Calculated properties

amorphous GaZnO_x (Ga/Zn = 1/5), O atom (bonded to 1 Ga and 3 Zn; 3.80 Å from the defect) at interstitial H (charge -1; as a hydroxyl; nearest metals Zn at 2.4 Å, Zn at 2.5 Å, Zn at 2.6 Å, Zn at 2.6 Å and Zn at 2.8 Å); DFT (r2SCAN) (remark: such values missed their lab check; a learned potential made the glass; it may ionize in a larger cell; metals trap two of the electrons, and in HSE06 such forms are almost never as stable as charge +1; includes a lasting rearrangement of the glass); quadrupole coupling C_Q of ¹⁷O: 3.14 MHz; field-gradient asymmetry η: 0.65
amorphous InGaZnO_x (In/Ga/Zn molar ratio 3/1/2), O atom (bonded to 2 In and 1 Ga; 3.39 Å from the defect) at an O vacancy with one H 2.0 Å away (charge -1; as H on metal; the missing O was bonded to 3 In; the metals nearest to the vacant site are In at 1.7 Å, In at 1.7 Å, In at 2.2 Å, Ga at 3.6 Å and Ga at 3.6 Å); DFT (r2SCAN) (remark: such values missed their lab check; a learned potential made the glass; metals trap two of the electrons, and in HSE06 such forms are almost never as stable as charge +1); quadrupole coupling C_Q of ¹⁷O: 5.70 MHz; field-gradient asymmetry η: 0.43
amorphous InZnO_x (In/Zn = 1/2), O atom (bonded to 4 Zn; 3.75 Å from the defect) at an O vacancy holding one H (charge +1; as H on metal; the missing O was bonded to 1 In and 3 Zn; nearest metals Zn at 1.7 Å, In at 1.9 Å, Zn at 2.2 Å, Zn at 2.7 Å and In at 3.3 Å); DFT (r2SCAN) (remark: such values missed their lab check; a learned potential made the glass); quadrupole coupling C_Q of ¹⁷O: 1.91 MHz; field-gradient asymmetry η: 0.43
amorphous GaZnO_x (Ga/Zn = 2/1), O atom (of a hydroxyl; neighbours Ga at 1.88 Å (which has 4 O), Ga at 1.93 Å (5 O); H at 0.973 Å; 0.97 Å from the defect) at interstitial H (charge +1; as a hydroxyl; nearest metals Ga at 2.5 Å, Ga at 2.6 Å, Ga at 2.7 Å, Zn at 2.9 Å and Ga at 2.9 Å); LAK on r2SCAN geometries (remark: such values missed their lab check; a learned potential made the glass; includes a lasting rearrangement of the glass; the sign means little, as η is near 1); quadrupole coupling C_Q of ¹⁷O: 7.22 MHz; field-gradient asymmetry η: 0.91
amorphous InGaZnO_x (In/Ga/Zn molar ratio 1/4/1), O atom (bonded to 1 In, 1 Ga and 1 Zn at 1.82 to 2.19 Å), quenched structure 6, no defects; r2SCAN with semicore states (remark: such values missed their lab check; a learned potential made the glass); quadrupole coupling C_Q of ¹⁷O: 4.21 MHz
amorphous Ga-Zn oxide (Ga:Zn = 1:1), O atom (bonded to 1 Ga and 2 Zn; 3.34 Å from the defect) (the lower in coupling of 2 such) at an O vacancy (charge 0; the missing O was bonded to 1 Ga and 3 Zn; nearest metals Zn at 1.5 Å, Zn at 1.6 Å, Zn at 1.9 Å, Ga at 1.9 Å and Zn at 3.7 Å); HSE06 on r2SCAN geometries (remark: such values missed their lab check; a learned potential made the glass); quadrupole coupling C_Q of ¹⁷O: 5.32 MHz
amorphous Ga2O3, O atom (bonded to 3 Ga; 3.62 Å from the defect) at an O vacancy holding one H (charge +1; as H on metal; the missing O was bonded to 3 Ga; nearest metals Ga at 1.9 Å, Ga at 2.1 Å, Ga at 2.1 Å, Ga at 3.0 Å and Ga at 3.2 Å); HSE06 on r2SCAN geometries (remark: such values missed their lab check; a learned potential made the glass); quadrupole coupling C_Q of ¹⁷O: 5.32 MHz
amorphous Ga-Zn oxide (Ga:Zn = 1:2), O atom (bonded to 2 Ga and 1 Zn; 3.38 Å from the defect) at an O vacancy holding two H (charge +2; as one H on metal and a hydroxyl; the missing O was bonded to 1 Ga and 3 Zn; nearest metals Zn at 1.7 Å, Zn at 2.0 Å, Zn at 2.9 Å, Ga at 3.0 Å and Zn at 3.1 Å); DFT (r2SCAN) (remark: such values missed their lab check; a learned potential made the glass; includes a lasting rearrangement of the glass; the sign means little, as η is near 1); quadrupole coupling C_Q of ¹⁷O: 4.67 MHz; field-gradient asymmetry η: 0.91
amorphous InGaZnO_x (In/Ga/Zn molar ratio 5/1/6), O atom (bonded to 4 In; 3.09 Å from the defect) at an O vacancy holding one H (charge +1; as H on metal; the missing O was bonded to 2 In and 2 Zn; nearest metals Zn at 1.7 Å, In at 2.0 Å, In at 2.6 Å, Zn at 2.8 Å and Zn at 3.0 Å); HSE06 on r2SCAN geometries (remark: such values missed their lab check; a learned potential made the glass; the sign means little, as η is near 1); quadrupole coupling C_Q of ¹⁷O: -2.10 MHz
low-density a-InGaZnO4 (ρ = 5.53 g/cm³), O atom (bonded to 1 In, 1 Ga and 2 Zn; 3.21 Å from the defect) at an O vacancy with one H 4.3 Å away (charge +1; as H on metal; the missing O was bonded to 3 Ga and 1 Zn; the metals nearest to the vacant site are Ga at 2.1 Å, Zn at 2.2 Å, Ga at 2.4 Å, Ga at 2.5 Å and Ga at 3.1 Å); HSE06 on r2SCAN geometries (remark: such values missed their lab check; a learned potential made the glass; the structure isn't a minimum in HSE06); quadrupole coupling C_Q of ¹⁷O: 2.10 MHz
amorphous InZnO_x (In/Zn = 2/1), O atom (bonded to 4 In; 3.45 Å from the defect) at interstitial H (charge -1; as a hydroxyl; nearest metals In at 2.2 Å, In at 2.5 Å, Zn at 2.5 Å, In at 2.9 Å and Zn at 3.2 Å); HSE06 on r2SCAN geometries (remark: such values missed their lab check; a learned potential made the glass; it may ionize in a larger cell; metals trap two of the electrons, and in HSE06 such forms are almost never as stable as charge +1); quadrupole coupling C_Q of ¹⁷O: 2.57 MHz
amorphous InZnO_x (In/Zn = 5/1), O atom (bonded to 3 In and 1 Zn; 2.96 Å from the defect) at an O vacancy holding one H (charge -1; as H on metal; the missing O was bonded to 3 In; nearest metals In at 1.7 Å, In at 1.9 Å, In at 2.3 Å, Zn at 3.0 Å and In at 3.8 Å); HSE06 on r2SCAN geometries (remark: such values missed their lab check; a learned potential made the glass; it may ionize in a larger cell; metals trap two of the electrons, and in HSE06 such forms are almost never as stable as charge +1); quadrupole coupling C_Q of ¹⁷O: 1.75 MHz
amorphous In-Ga-Zn oxide (In:Ga:Zn = 2:1:3), O atom (bonded to 4 Zn; 3.62 Å from the defect) at interstitial H (charge -1; as a hydroxyl; nearest metals Zn at 2.1 Å, Zn at 2.3 Å, Zn at 2.4 Å, In at 2.5 Å and In at 2.7 Å); LAK on r2SCAN geometries (remark: such values missed their lab check; a learned potential made the glass; the structure isn't a minimum in HSE06; metals trap two of the electrons, and in HSE06 such forms are almost never as stable as charge +1; includes a lasting rearrangement of the glass); quadrupole coupling C_Q of ¹⁷O: 2.84 MHz
amorphous InGaO_x (In/Ga = 1/2), O atom (bonded to 2 In and 1 Ga at 1.78 to 2.13 Å), quenched structure 3, no defects; r2SCAN with semicore states (remark: such values missed their lab check; a learned potential made the glass); quadrupole coupling C_Q of ¹⁷O: 6.37 MHz
amorphous InGaZnO_x (In/Ga/Zn molar ratio 1/3/2), O atom (bonded to 1 In and 2 Ga; 3.36 Å from the defect) at an O vacancy with one H 3.8 Å away (charge -1; as H on metal; the missing O was bonded to 3 Ga; the metals nearest to the vacant site are Ga at 1.4 Å, In at 2.1 Å, Zn at 2.4 Å, Ga at 3.3 Å and Ga at 3.4 Å); LAK on r2SCAN geometries (remark: such values missed their lab check; a learned potential made the glass; metals trap two of the electrons, and in HSE06 such forms are almost never as stable as charge +1); quadrupole coupling C_Q of ¹⁷O: 5.10 MHz
amorphous In-Ga oxide (In:Ga = 1:1), O atom (bonded to 2 In and 1 Ga at 1.79 to 2.12 Å), defect-free, quenched sample 5; LAK on r2SCAN geometries (remark: such values missed their lab check; a learned potential made the glass); quadrupole coupling C_Q of ¹⁷O: 5.19 MHz